Simulation summary

1. Al3Ni2 [P-3m1], Ir impurity, chemical potentials bounded by the elemental phases or spontaneous vacancy formation, competing compounds not considered: optB86b-vdW on r2SCAN geometries (remark: the same calculation in r2SCAN missed its lab check; this route is in doubt) Q (V_Al mechanism, equilibrium, Ni-rich, from the most stable site) 3.53 eV, Al-rich equilibrium activation enthalpy of diffusion via V_Al, with its most stable site as the zero of energy 7.13 eV
2. AuAl2 [Fm-3m], dissolved Ag, rich limits set by the pure elements or spontaneous vacancies, ignoring other compounds: PBEsol on r2SCAN geometries (remark: the same calculation in r2SCAN missed its lab check) Q (V_Al mechanism, equilibrium, Au-rich, from the most stable site) 2.10 eV, Al-rich equilibrium activation enthalpy of diffusion via V_Al, with its most stable site as the zero of energy 3.82 eV